| Formula | Space group | System | Method | Remark | Result |
|---|---|---|---|---|---|
| Ag3Pd | P-6m2 | (11-20)-oriented surface, 8.4-Å-thick slab | PBEsol | - | density of states within about 0.2 eV of the Fermi level 0.452 states/eV per atom |
| MoNW | Imma | (110)-oriented surface, 7.5-Å-thick slab | r2SCAN | - | density of states within about 0.2 eV of the Fermi level 0.539 states/eV per atom |
| Cu2NiPt | Pmm2 | (110)-oriented surface, 6.3-Å-thick slab | PBE | - | density of states within about 0.2 eV of the Fermi level 1.292 states/eV per atom |
| rock-salt CrN | Fm-3m | (110) surface, 4.3 Å film | PBEsol | not the ground state | density of states within about 0.2 eV of the Fermi level 0.799 states/eV per atom; spin polarisation near the Fermi level 51.39 %; largest spin moment on one atom 2.126 μB |
| AgAuCoGa | P4mm | (110)-oriented surface, 8.2-Å-thick slab | vdW-DF-C09 | - | density of states within about 0.2 eV of the Fermi level 0.768 states/eV per atom |
| GeHf2 | I4/mcm | (101)-oriented surface, 6.2-Å-thick slab | PBEsol | - | density of states within about 0.2 eV of the Fermi level 0.939 states/eV per atom |
| hafnium diboride | - | film, in (11-20) orientation,, ca. 8 Å thick, outermost hafnium exchanged for lutetium | WC | - | density of states within about 0.2 eV of the Fermi level 0.334 states/eV per atom |
| CMoNTa | P-6m2 | (11-20)-oriented surface, 4.4-Å-thick slab | r2SCAN | - | density of states within about 0.2 eV of the Fermi level 0.619 states/eV per atom |